First-principles data

formula; symmetry; functional; surface energy per unit area [J/m^2]
Sc₂MgN (0001); #194; r²SCAN; 1.07